Simulation summary

Al₃N₂As [#156], neutral lithium interstitial (Liᵢ), supercell of 36 atoms by PBEsol -> near-Fermi-level density of states (DOS, window half-width ≈ 0.4 eV) 0.097 states/eV per atom
(11-20) Zn₂HgMg₂Se₅ surface [#160], 8.3 Å thin film by r²SCAN+SOC (remark: doubtful: it includes the strain energy of another functional's geometry) -> specific surface energy 0.38 J m⁻²
CuGeO3 [C2/m], sheet, 1 layer by HSE06+D3 (remark: not the ground state) -> VBM depth below vacuum 8.18 eV
Y₈CN₃ [#166] by LDA -> near-Fermi-level density of states (DOS, window half-width ≈ 0.4 eV) 0.823 states/eV per atom
Pd₆BaSb₄ [#187], neutral antimony monovacancy (V_Sb) (6-fold site), supercell of 33 atoms by HSE06 -> near-Fermi-level density of states (DOS, window half-width ≈ 0.4 eV) 0.383 states/eV per atom
W₂NbC₃ [#187], nitrogen on the carbon site (N_C) (next to 6 W), 1 out of 12 by PBEsol -> ΔE_sub -1.57 eV
Ge5SSe3Te [R3m], (11-20) surface, 7.9 Å film by HISS -> VBM depth below vacuum 5.36 eV
Cd₃O₂Cl₂ [#14] by SevenNet-0 (machine-learned potential) -> volume 19.5 Å^3/atom
(100) Ga₂IrLa₅ surface [#55], 19.8 Å thin film by r²SCAN+SOC -> work function 2.44 eV
AlCoCl₆ [#5], free-standing 2D crystal, layer count 2 by r²SCAN+rVV10 -> VBM depth below vacuum 7.49 eV
Al₃Cu₂ [#164], lithium on the copper site (Li_Cu), 1 out of 12 by r²SCAN (remark: doubtful) -> ΔE_sub 0.70 eV
Cu₃Ag₂ [#129], cadmium on the silver site (Cd_Ag) (13-fold site), 1 out of 16 by r²SCAN+rVV10 -> near-Fermi-level density of states (DOS, window half-width ≈ 0.4 eV) 0.281 states/eV per atom
GaCuHf₄ [#124] by optB88-vdW (remark: doubtful: it includes the strain energy of another functional's geometry) -> ΔH_f -0.28 eV per atom
(001) ZnSnO₂ surface [#2], 13.3 Å thin film by r²SCAN -> calculated minimum direct energy gap 1.836 eV
Bi₂Ge₃O₉ [#176], scandium on the bismuth site (Sc_Bi), 1 out of 4 by HSE06 -> lattice parameter along the a axis 6.927 Å, lattice parameter c 10.11 Å, average distance from the dopant site to its 3 nearest neighbors 1.962 Å, relative variation of the volume per atom -2.522 %
Ag₅LiI₆ [#157] by PBEsol -> volume 33.2 Å^3/atom